| Formula | Symmetry | System | Theory | Remark | Result |
|---|---|---|---|---|---|
| Ag1 Cd2 Ga1 O4 | #121 | N-for-O substitution, on 1 of 16 sublattice sites | DFT (PBEsol) | - | N(E) within ~0.4 eV of EF 0.309 states/eV per atom |
| Al4 Ga2 N5 P1 | #156 | neutral N self-interstitial, 36-atom supercell | vdW-DF2 | - | N(E) within ~0.4 eV of EF 0.084 states/eV per atom |
| AlB2-type CrB2 | P6/mmm | Sn substituting for Cr, 5.56% Sn | HSE06 hybrid DFT | - | N(E) within ~0.4 eV of EF 0.176 states/eV per atom; DOS spin polarization near EF 14.72 %; net μ_spin per cell 39.56 Bohr magnetons; highest spin magnetic moment among all atomic sites 2.533 Bohr magnetons |
| Bi3 Se3 Te1 | #11 | - | r2SCAN meta-GGA | - | N(E) within ~0.4 eV of EF 0.324 states/eV per atom |
| Ir4 Mn1 Si3 Y2 | #115 | Sc-for-Y substitution, on 1 of 8 sublattice sites | DFT (PBEsol) | not the ground state | N(E) within ~0.4 eV of EF 0.602 states/eV per atom; DOS spin polarization near EF -10.52 %; net μ_spin per cell 6.27 Bohr magnetons; highest spin magnetic moment among all atomic sites 1.714 Bohr magnetons |
| Co3 Si1 | #194 | Be-for-Si substitution, on 1 of 6 sublattice sites | DFT (PBEsol) | - | N(E) within ~0.4 eV of EF 1.329 states/eV per atom; DOS spin polarization near EF -43.46 %; net μ_spin per cell 17.87 Bohr magnetons; highest spin magnetic moment among all atomic sites 1.143 Bohr magnetons |
| Te4 Ti5 | #87 | neutral Ti monovacancy (12-fold site), 27-atom supercell | r2SCAN meta-GGA | - | N(E) within ~0.4 eV of EF 0.838 states/eV per atom |
| Nb3Rh | Pm-3n | Ta substituting for Nb, 1 in 24 | r2SCAN meta-GGA | - | N(E) within ~0.4 eV of EF 0.812 states/eV per atom |